amorphous InGaZnO4 generated with a cooling rate of 3 K/ps, O atom (bonded to 2 In and 2 Ga; to 2 In and 1 Ga without the defect; 3.20 Å from the defect) at an O vacancy (charge 0; the missing O was bonded to 2 In and 2 Zn; nearest metals In at 1.9 Å, In at 1.9 Å, Zn at 2.2 Å, Zn at 2.3 Å and Ga at 3.4 Å) by LAK on r2SCAN geometries (remark: such values missed their lab check; a learned potential made the glass; the sign means little, as η is near 1) => C_Q (e²qQ/h) of ¹⁷O -2.92 MHz
reaction Rh(MeCp)(chd)* → Rh(MeCp)* + chd* on Rh(211) precovered with 7.9 NH per nm², 1.78 nm² cell, chd: 1,3-cyclohexadiene by r2SCAN+rVV10//rev-vdW-DF2 (remark: the same calculation in rev-vdW-DF2 missed its lab check on clean surfaces' barriers; DFT didn't follow the whole path; the slab's lower magnetic state isn't used) => reaction barrier measured from the adsorbed reactant 1.66 eV, TS energy vs. gas-phase reactant 0.41 eV
N solute at the Σ5 (310)[001] STGB in bcc W, interstitial dopant, areal concentration 3.15×10¹⁸ m⁻² by r2SCAN + Landauer transport (remark: this method missed its lab check on pure metals' clean boundaries; the solute changed the boundary's structure; may not be converged) => solute contribution to the specific grain boundary resistance 0.090 fΩ m², specific resistance (resistance × area) 1.22 fΩ m², mean electron reflection probability 51.6 %, area-normalized Landauer conductance 0.4212 ×10¹⁵ S/m²
Cl_O substitution in the TiN(001)/amorphous HfO2/TiN(001) sandwich, 2.4 angstrom from the electrode's outer atomic plane at interface no. 1, bonding partners 2 Hf and 1 Ti, 8.6×10¹³ per square centimetre by DFT-HSE06 (remark: one site in one model; includes a wider rearrangement of the stack; not checked against measurements) => defect formation energy, EF set by the metal electrode, μ from the total energies of the Cl2 and O2 molecules 4.60 eV
the gas-phase reaction Ru(acac)2(CO) + C6H5OH → RuH(OC6H5)(acac)2(CO), second reactant: a molecular model of a phenolic hydroxyl; surface modeled: an oxidised carbon mask, or a resist; acac: acetylacetonate by ωB97M-V//ωB97X-D3(BJ) (remark: not checked against measurements; a species has a lower, rearranged form; the path may end in a higher isomer of the product; a species is a high-lying triplet, not what would really form) => ΔHr(T = 298 K) 179.5 kJ/mol, Gibbs free energy change for the reaction at 100 °C and 1 bar 236.3 kJ/mol, Gibbs free energy change for the reaction at 200 °C and 1 bar 252.9 kJ/mol, Gibbs free energy change for the reaction at 300 °C and 1 bar 269.3 kJ/mol, Gibbs free energy change for the reaction at 400 °C and 1 bar 285.7 kJ/mol
Si0.75Ge0.25(001)/SiO2 interface with Si0.75Ge0.25 pseudomorphically strained to Si, Si dangling bond (backed by two Si and one Ge, a model of the Pb1 centre) with added O near the interface, within Si0.75Ge0.25, 1.0 Å from interface no. 1 by DFT-r2SCAN (remark: one site in one model; the site was built around H, so may be tight; a lower structure may be missing; the passivant also bonds to other atoms; not checked against measurements) => binding energy with respect to atomic O (positive = exothermic binding), q = -1 → -1 7.25 eV, energy released on binding a free O atom with the Fermi level at the bottom of the Si0.75Ge0.25 conduction band 7.25 eV
α-cristobalite SiO2(101) surface with a single-silanol density of 4.9 nm⁻², reaction O-Co(C5H5)* + H2 → O-CoH* + CpH (co-reactant's ligand exchange; following O-H* + CoCp2 → O-Co(C5H5)* + CpH; the grafted Co is bonded to one O and one OH of the surface), 1.63 nm² surface cell by transition-state theory on r2SCAN+rVV10 (remark: this method missed its lab check on barriers; a spin crossing wasn't calculated; its electronic state is in doubt; the products lie above the transition state; the reference surface isn't in its lowest form) => log10 of the rate in s⁻¹ per unoccupied site for gas-phase reactant at 1 Torr crossing the barrier at 100 °C -1.8, log10 of the rate in s⁻¹ per unoccupied site for gas-phase reactant at 1 Torr crossing the barrier at 200 °C -0.7, log10 of the rate in s⁻¹ per unoccupied site for gas-phase reactant at 1 Torr crossing the barrier at 300 °C 0.0, log10 of the rate in s⁻¹ per unoccupied site for gas-phase reactant at 1 Torr crossing the barrier at 400 °C 0.5
cleavage of the Si–O bond by aqueous HF2⁻ in the Si(OSiH3)(OH)2-OSiH3 cluster model of SiO2, 2 extra explicit H2O, [etchant] = 1 M, associative pathway by r2SCAN-D4/SMD//B3LYP-D4 (remark: this method missed its lab check; in ωB97M-V/SMD it lies below a neighboring minimum, so is no barrier from that side) => ΔG of TS2 vs. separated reactants (H transfer, 25 °C) 26.4 kJ/mol